hybrid DFT (HSE06) gives monoclinic AgZn4(001) surface (C2/m) (11.0 Å film) a calculated band gap of 0.00 eV. rVV10 predicts that tetragonal ZrFe4Ge2 (P42/mnm) (remark: doubtful: it includes the strain energy of another functional's geometry) has an energy of formation of -0.18 eV per atom. DFT (LDA) predicts that monoclinic NaCuMnSe2 (Cm) has a calculated widest gap near the Fermi level of 0.699 eV and a calculated gap between filled and empty levels of 0.699 eV. DFT (r2SCAN) gives a neutral Ni-on-Ir antisite (next to 12 Ir) in Ir3Ni (P-6m2) (36-atom cell, Ir-rich) a defect formation energy of -0.39 eV. r2SCAN+SOC gives a neutral S vacancy (site 1 of 5) in Pb3Zn2S5 (Cm) (30-atom cell, from the pure elements) (remark: doubtful: it includes the strain energy of another functional's geometry) a defect formation energy of 3.57 eV. hybrid DFT (HSE06) predicts that Hg-site Al (Al_Hg) (next to 4 Te) in triclinic Hg2Zn5Se2Te5 (P1) (1 in 4) has a calculated widest gap near the Fermi level of 1.154 eV and a calculated gap between filled and empty levels of 0.000 eV. DFT (r2SCAN) predicts that tetragonal ordered Mg0.2Cd0.8O(100) surface (I-4) (15.7 Å film) (remark: doubtful: it includes the strain energy of another functional's geometry) has a surface energy of 1.63 J/m². DFT (PBEsol) predicts that Bi substituting for Zn in Mg2ZnS2Se (Cmc21) (1 in 8) has a substitution energy of 2.79 eV.